First-principles data

We ran DFT-r2SCAN on grain-boundary Al in fcc Cu (Σ13 symmetric tilt, plane (320), axis [001]) (substitutional solute on the Cu site, 1.45 atoms nm⁻²) and found that its shortest Al-Cu contact is 2.67 Å, its Bader charge on the aluminum solute is 1.34 e and its normal expansion relative to the clean grain boundary is 0.03 Å.